Computed values

## PdSi (111) on LaMg (110)
r2SCAN+rVV10 results
work of separation: 2.94 J/m²
shortest distance across: 2.65 Å
contact potential: 1.28 eV

## Pnma NaMgF3(001) on P42/mnm MgF2(100)
r2SCAN+rVV10 results
work of separation: 1.19 J/m²
shortest distance across: 1.95 Å
interface dipole: -1.48 eV

## Pd (111) on In (110)
r2SCAN+rVV10 results
work of separation: 3.15 J/m²
shortest distance across: 2.58 Å
contact potential: 1.18 eV

## hexagonal CdS (10-10) on AgCd2GaS4 (010)
r2SCAN+rVV10 results
work of separation: 1.07 J/m²
shortest distance across: 2.52 Å
interface dipole: -0.132 eV

## MoB (001) on Cu (100), coincidence cell 3
r2SCAN+rVV10 results
work of separation: 3.97 J/m²
shortest distance across: 2.07 Å
contact potential: 0.0149 eV

## Bi4Ge3O12 (110) on In2O3 (110)
r2SCAN+rVV10 results
work of separation: 1.56 J/m²
shortest distance across: 1.79 Å
interface dipole: 0.287 eV

## TiS3 (10-1) on CaF2 (111)
r2SCAN+rVV10 results
work of separation: 0.313 J/m²
shortest distance across: 2.19 Å
interface dipole: 0.592 eV

## BaZrO3 (100) on BiSe2 (100)
r2SCAN+rVV10 results
work of separation: 0.814 J/m²
shortest distance across: 2.40 Å
interface dipole: -0.932 eV

## Pb (111) on Y2C (0001)
r2SCAN+rVV10 results
work of separation: 2.01 J/m²
shortest distance across: 3.38 Å
contact potential: -0.281 eV

## NaCl (110) with a Pd (111) overlayer
r2SCAN+rVV10 results
remark: this method failed a lab check: a work of adhesion's change between two substrates
work of separation: 0.720 J/m²
work of adhesion (at most twice the metal's surface energy): 0.719 J/m²
contact angle: 128 degrees

## KI (110) on CuInS2 (110), coincidence cell 2
r2SCAN+rVV10 results
work of separation: 0.352 J/m²
shortest distance across: 2.82 Å
interface dipole: -1.22 eV

## P63/mmc Zn(0001) on Cmcm Hf3AlN(001)
r2SCAN+rVV10 results
work of separation: 2.36 J/m²
shortest distance across: 2.46 Å
contact potential: 0.272 eV

## Bi2Te3 (0001) on SmSI (0001)
r2SCAN+rVV10 results
work of separation: 0.226 J/m²
shortest distance across: 4.11 Å
interface dipole: 0.213 eV

## P63/mcm Zr5Si3(0001) on P-3m1 AgScSe2(0001)
r2SCAN+rVV10 results
remark: this method failed a lab check: work of separation
work of separation: 2.40 J/m²

## AgInTe2 (001) on Ca3SnO (100)
r2SCAN+rVV10 results
work of separation: 1.37 J/m²
shortest distance across: 2.89 Å
interface dipole: 2.72 eV

## Ti (0001) on Cu2O (111)
r2SCAN+rVV10 results
remark: this method failed a lab check: work of separation
work of separation: 5.60 J/m²

## I4/mmm Sm2O2Te(101) on Pmc21 InGaN2(010) [wurtzite (10-10)]
r2SCAN+rVV10 results
work of separation: 1.29 J/m²
shortest distance across: 2.17 Å
interface dipole: -1.67 eV

## Ti6O (10-10) on Mg (10-10)
r2SCAN+rVV10 results
work of separation: 2.58 J/m²
shortest distance across: 2.13 Å
contact potential: -0.338 eV

## Fm-3m Au(110) on P-4m2 Si3Ge(112) [diamond structure (110)], fit 3
r2SCAN+rVV10 results
remark: this method failed a lab check: work of separation
work of separation: 2.38 J/m²

## TaIr3 (100) on WC (10-10)
r2SCAN+rVV10 results
work of separation: 5.66 J/m²
shortest distance across: 2.00 Å
contact potential: -0.337 eV

## I-43d Y2C3(110) on P63/mmc Cr2AlC(10-10)
r2SCAN+rVV10 results
work of separation: 2.26 J/m²
shortest distance across: 1.86 Å
contact potential: -1.78 eV

## Ba2ZnSb2 (010) on hexagonal CdSe (11-20)
r2SCAN+rVV10 results
work of separation: 0.814 J/m²
shortest distance across: 2.92 Å
interface dipole: -2.43 eV

## ErAs (100) on Zr3AlN (001)
r2SCAN+rVV10 results
work of separation: 1.86 J/m²
shortest distance across: 2.54 Å
contact potential: 0.519 eV

## Bi2Se3 (0001) on cubic BN (110)
r2SCAN+rVV10 results
work of separation: 0.352 J/m²
shortest distance across: 3.15 Å
interface dipole: -0.199 eV

## Pt (111) on ZrW2 (111)
r2SCAN+rVV10 results
work of separation: 6.07 J/m²
shortest distance across: 2.69 Å
contact potential: 0.830 eV

## InAs (110) on Cu2MgSiS4 (010)
r2SCAN+rVV10 results
work of separation: 0.604 J/m²
shortest distance across: 2.40 Å
interface dipole: -0.0725 eV

## MgRh2O4 (111) on InGaO3 (0001)
r2SCAN+rVV10 results
work of separation: 2.17 J/m²
shortest distance across: 1.93 Å
interface dipole: -2.22 eV

## RbSmO2 (10-14) on TiO2 (110) (P4_2/mnm)
r2SCAN+rVV10 results
work of separation: 0.448 J/m²
shortest distance across: 2.55 Å
interface dipole: -1.25 eV

## tetragonal ZrO2 (100) on LiBr (100)
r2SCAN+rVV10 results
work of separation: 0.663 J/m²
shortest distance across: 1.90 Å
interface dipole: -0.626 eV

## Ta (110) on CuBr (110)
r2SCAN+rVV10 results
remark: this method failed a lab check: work of separation
work of separation: 2.54 J/m²

## Pca21 CoAsS(010) on F-43m AlAs(110), fit 2
r2SCAN+rVV10 results
work of separation: 1.09 J/m²
shortest distance across: 2.31 Å
interface dipole: 0.236 eV

## Au (100) on V2Se9 (110)
r2SCAN+rVV10 results
remark: this method failed a lab check: work of separation
work of separation: 0.825 J/m²